First-principles data

When monoclinic ZrCoPd2 in #8 is calculated with DFT-r2SCAN, the mass per unit volume is 9.91 g cm⁻³, the energy above the convex hull of competing phases is 81 meV atom⁻¹, the cohesion energy is 5.21 eV per atom and the total DOS at the Fermi energy is 0.34 per eV per atom.
We ran r2SCAN+rVV10 on monoclinic YScTe3 in #15 and found that its mass per unit volume is 5.34 g cm⁻³, its energy above the convex hull of competing phases is 9 meV atom⁻¹ and its cohesion energy is 4.77 eV per atom.
We ran DFT-r2SCAN on PdInF5 in P21/c and found that its mass per unit volume is 6.00 g cm⁻³, its energy above the convex hull of competing phases is 46 meV atom⁻¹ and its cohesion energy is 3.72 eV per atom.
When orthorhombic CuPd2F6 in #60 is calculated with DFT-r2SCAN, the mass per unit volume is 5.58 g cm⁻³, the energy above the convex hull of competing phases is 14 meV atom⁻¹ and the cohesion energy is 3.47 eV per atom.
We ran DFT-r2SCAN on tetragonal LaCm3Co8 in #115 and found that its mass per unit volume is 11.61 g cm⁻³, its energy above the convex hull of competing phases is 51 meV atom⁻¹, its cohesion energy is 4.43 eV per atom and its total DOS at the Fermi energy is 0.62 per eV per atom.
We ran DFT-r2SCAN on orthorhombic Zr2SiN4 in #19 and found that its mass per unit volume is 5.17 g cm⁻³, its energy above the convex hull of competing phases is 35 meV atom⁻¹ and its cohesion energy is 6.63 eV per atom.
We ran r2SCAN+rVV10 on triclinic Ag5TiS4 in #2 and found that its mass per unit volume is 5.88 g cm⁻³, its energy above the convex hull of competing phases is 44 meV atom⁻¹ and its cohesion energy is 3.78 eV per atom.
We ran DFT-r2SCAN on tetragonal CaTa2Ni4 in #139 and found that its mass per unit volume is 9.90 g cm⁻³, its energy above the convex hull of competing phases is 76 meV atom⁻¹, its cohesion energy is 5.43 eV per atom and its total DOS at the Fermi energy is 0.44 per eV per atom.
When hexagonal Zr4V5Mo3 in #187 is calculated with DFT-PBEsol, the mass per unit volume is 7.53 g cm⁻³, the energy above the convex hull of competing phases is 33 meV atom⁻¹ and the total DOS at the Fermi energy is 1.24 per eV per atom.
When monoclinic BiScSe3 in #11 is calculated with r2SCAN+rVV10, the mass per unit volume is 5.78 g cm⁻³, the energy above the convex hull of competing phases is 50 meV atom⁻¹ and the cohesion energy is 4.13 eV per atom.
When monoclinic ordered Zr0.5Ti0.5O2 in #14 is calculated with DFT-r2SCAN, the mass per unit volume is 4.99 g cm⁻³, the energy above the convex hull of competing phases is 32 meV atom⁻¹ and the cohesion energy is 7.13 eV per atom. In experiments on Zr0.5Ti0.5O2 (orthorhombic, Pbcn), the density is 5.06 g/cm³.
When orthorhombic W2MnCoB2 in #31 is calculated with DFT-r2SCAN, the mass per unit volume is 13.39 g cm⁻³, the energy above the convex hull of competing phases is 51 meV atom⁻¹, the cohesion energy is 6.39 eV per atom and the total DOS at the Fermi energy is 0.36 per eV per atom.
We ran DFT-r2SCAN on triclinic Au2RuMoO6 in #1 and found that its mass per unit volume is 8.54 g cm⁻³, its energy above the convex hull of competing phases is 56 meV atom⁻¹, its cohesion energy is 4.74 eV per atom and its total DOS at the Fermi energy is 0.21 per eV per atom.
We ran DFT-r2SCAN on orthorhombic SrZr3N3S2F in #38 and found that its mass per unit volume is 4.65 g cm⁻³, its energy above the convex hull of competing phases is 221 meV atom⁻¹ and its cohesion energy is 6.15 eV per atom.
We ran r2SCAN+rVV10 on tetragonal Zn3AlSb3 in #115 and found that its mass per unit volume is 5.39 g cm⁻³, its energy above the convex hull of competing phases is 50 meV atom⁻¹, its cohesion energy is 2.50 eV per atom and its total DOS at the Fermi energy is 0.01 per eV per atom.
We ran r2SCAN+U+rVV10 on monoclinic Ni2SnO5 in #15 and found that its mass per unit volume is 6.30 g cm⁻³, its energy above the convex hull of competing phases is 154 meV atom⁻¹ and its total DOS at the Fermi energy is 0.28 per eV per atom.
When NiIr in P4/mmm is calculated with DFT-r2SCAN, the mass per unit volume is 16.72 g cm⁻³, the energy above the convex hull of competing phases is 71 meV atom⁻¹, the cohesion energy is 5.84 eV per atom and the total DOS at the Fermi energy is 0.86 per eV per atom.
We ran DFT-r2SCAN on monoclinic Ti3VFe4Sb4 in #6 and found that its mass per unit volume is 7.26 g cm⁻³, its energy above the convex hull of competing phases is 152 meV atom⁻¹, its cohesion energy is 4.15 eV per atom and its total DOS at the Fermi energy is 0.53 per eV per atom.
When monoclinic Ni3IrO5 in #14 is calculated with r2SCAN+U, the mass per unit volume is 8.59 g cm⁻³, the energy above the convex hull of competing phases is 67 meV atom⁻¹ and the total DOS at the Fermi energy is 0.16 per eV per atom.
When Na3Os5Pb2 in P-3m1 is calculated with DFT-r2SCAN, the mass per unit volume is 11.13 g cm⁻³, the energy above the convex hull of competing phases is 92 meV atom⁻¹, the cohesion energy is 4.98 eV per atom and the total DOS at the Fermi energy is 0.53 per eV per atom.
We ran DFT-r2SCAN on orthorhombic Ru3O8 in #53 and found that its mass per unit volume is 6.18 g cm⁻³, its energy above the convex hull of competing phases is 33 meV atom⁻¹, its cohesion energy is 4.74 eV per atom and its total DOS at the Fermi energy is 0.44 per eV per atom.
When MgGeO3 in R3c is calculated with DFT-r2SCAN, the mass per unit volume is 5.09 g cm⁻³, the energy above the convex hull of competing phases is 79 meV atom⁻¹ and the cohesion energy is 5.09 eV per atom. Measurements on MgGeO3 (ilmenite, R-3) find a density of 4.97 g/cm³.
When YCo2 in I41/amd is calculated with DFT-r2SCAN, the mass per unit volume is 6.58 g cm⁻³, the cohesion energy is 4.58 eV per atom and the total DOS at the Fermi energy is 0.734 per eV per atom.
When orthorhombic Co2GaF7 in #18 is calculated with r2SCAN+U, the mass per unit volume is 4.69 g cm⁻³ and the energy above the convex hull of competing phases is 14 meV atom⁻¹.
When InAlO in Cc (no spin) is calculated with DFT-r2SCAN, the mass per unit volume is 5.18 g cm⁻³, the cohesion energy is 4.71 eV per atom and the total DOS at the Fermi energy is 0.12 per eV per atom.
We ran DFT-r2SCAN on triclinic YRuVO6 in #2 and found that its mass per unit volume is 5.17 g cm⁻³, its energy above the convex hull of competing phases is 121 meV atom⁻¹ and its cohesion energy is 6.04 eV per atom.
We ran HSEsol on tetragonal Cs4AgSb2Cl12 in #123 and found that its mass per unit volume is 3.80 g cm⁻³ and its energy above the convex hull of competing phases is 17 meV atom⁻¹.
We ran r2SCAN+U on orthorhombic Ti2NbO5 in #31 (ISPIN = 1) and found that its mass per unit volume is 5.12 g cm⁻³ and its total DOS at the Fermi energy is 0.369 per eV per atom.
When NH4CdCl3-type SrHfSe3 is calculated with r2SCAN+rVV10, the mass per unit volume is 6.56 g cm⁻³, the energy above the convex hull of competing phases is 2 meV atom⁻¹ and the cohesion energy is 5.23 eV per atom.
We ran DFT-r2SCAN on hexagonal Ba3ZrO5 in #194 and found that its mass per unit volume is 5.73 g cm⁻³, its energy above the convex hull of competing phases is 300 meV atom⁻¹ and its cohesion energy is 5.83 eV per atom.
When trigonal NbFe2C2 in #164 is calculated with DFT-r2SCAN, the mass per unit volume is 7.51 g cm⁻³, the energy above the convex hull of competing phases is 208 meV atom⁻¹, the cohesion energy is 6.25 eV per atom and the total DOS at the Fermi energy is 0.50 per eV per atom.
When CrVO4-type TiPO4 is calculated with r2SCAN+U, the mass per unit volume is 3.50 g cm⁻³ and the energy above the convex hull of competing phases is -45 meV atom⁻¹.